* OsAl (space group Pm-3m), Mo on Al's site, rich limits set by the pure elements or spontaneous vacancies, ignoring other compounds: RPBE on r2SCAN geometries (remark: not checked against measurements) solution energy (Os-rich, Mo from bulk Mo) -0.28 eV, solution energy (Al-rich, Mo from bulk Mo) 0.45 eV
* AlIr (space group Pm-3m, no. 221), Sn dopant on an Ir site (Sn_{Ir}): RPBE on r2SCAN geometries (remark: not checked against measurements; may not be converged with the cell's size) solution energy (against bulk Sn and bulk Ir) 4.53 eV
* MoP (space group P-6m2, no. 187), interstitial C atom (C_{i}), preferred site, C from CH4 with H2 evolution: PBEsol on rescaled r2SCAN geometries (remark: not checked against measurements) solution energy (without zero-point energy) 5.11 eV, solution energy (with zero-point energy from r2SCAN) 4.55 eV
* Ni interstitial defect in hydrogenated amorphous silicon nitride with excess Si (SiN:H, 13 at.% H), charge state -1, EF at midgap, averaged over the lowest-energy site of each cell: r2SCAN+rVV10 on r2SCAN geometries (remark: not checked against measurements; the glass is a bond-switching model; charge or spin leaves the guest in some cells) solution energy (against bulk Ni) 1.33 eV, solution energy (against a free Ni atom) -3.52 eV
* TiSi2 (space group Cmcm, no. 63), Nb dopant on a Ti site (Nb_{Ti}), element-rich limits at μi = μi(pure element) or where a vacancy formation energy reaches zero, other compounds neglected: RPBE on r2SCAN geometries (remark: not checked against measurements) solution energy (Ti-rich, Nb from bulk Nb) 0.16 eV, solution energy (Si-rich, Nb from bulk Nb) -1.21 eV
* AlTiN2 (space group I41/amd, no. 141), B bound to the Ti vacancy, B with 3 N neighbours, one Al atom relocated onto the Ti sublattice, energy includes vacancy creation, μ(B) from α-rhombohedral B, μ(Ti) from pure Ti: RPBE on rescaled r2SCAN geometries (remark: not checked against measurements) solution energy (without zero-point energy) 3.55 eV
* In interstitial in a-Ni50Zr50, geometry-optimized from the largest cavities, site average: r2SCAN meta-GGA (remark: not checked against measurements; a learned potential made the glass) solution energy (against bulk In) -0.11 eV, solution energy at the easiest hop's saddle (against bulk In) 1.15 eV
* AlTi2C (space group P63/mmc, no. 194), Ca dopant on an Al site (Ca_{Al}): r2SCAN meta-GGA (remark: not checked against measurements) solution energy (against bulk Ca and bulk Al) 2.37 eV
* Ta2C (space group P-3m1, no. 164), Be dopant on a C site (Be_{C}), element-rich limits at μi = μi(pure element) or where a vacancy formation energy reaches zero, other compounds neglected: optB86b-vdW on r2SCAN geometries (remark: not checked against measurements) solution energy (Ta-rich, Be from bulk Be) 1.44 eV, solution energy (C-rich, Be from bulk Be) 3.43 eV
* In interstitial in a-La2Si2O7, charge state +3, EF at midgap, averaged over the lowest-energy site of each cell: r2SCAN+rVV10 on r2SCAN geometries (remark: not checked against measurements; a learned potential made the glass) solution energy (against bulk In) 0.73 eV, solution energy (against a free In atom) -1.91 eV
* single Ir impurity in OSG (SiCOH) with a CH3/Si ratio of 1, charge state +1, EF at midgap, averaged over the lowest-energy site of each cell: HSE06 on r2SCAN geometries (remark: not checked against measurements; the glass is a bond-switching model) solution energy (against a free Ir atom) -2.15 eV
* NbAl3 (space group I4/mmm), Fe on Al's site, the lowest of the inequivalent sites, rich limits set by the pure elements or spontaneous vacancies, ignoring other compounds: RPBE on r2SCAN geometries (remark: not checked against measurements) solution energy (Nb-rich, Fe from bulk Fe) 0.57 eV, solution energy (Al-rich, Fe from bulk Fe) 1.12 eV
* Ni interstitial in a-Si2N2O, charge state +2, EF at midgap, averaged over the lowest-energy site of each cell: r2SCAN meta-GGA (remark: not checked against measurements; a learned potential made the glass; the guest binds to a flaw of the glass in some cells) solution energy (against bulk Ni) 3.64 eV, solution energy (against a free Ni atom) -0.95 eV
* IrSi (space group Pnma, no. 62), interstitial Rh atom (Rh_{i}): PBEsol on r2SCAN geometries (remark: not checked against measurements; it pushes an atom of Ir off its site) solution energy (against bulk Rh) 1.80 eV
* La interstitial in a-Zn2SiO4, charge state +3, EF at midgap, averaged over the lowest-energy site of each cell: r2SCAN meta-GGA (remark: not checked against measurements; a learned potential made the glass) solution energy (against bulk La) -6.86 eV, solution energy (against a free La atom) -10.79 eV
* ZrB2 (space group P6/mmm, no. 191), interstitial Ti atom (Ti_{i}): optB86b-vdW on r2SCAN geometries (remark: not checked against measurements; may not be converged with the cell's size) solution energy (against bulk Ti) 10.81 eV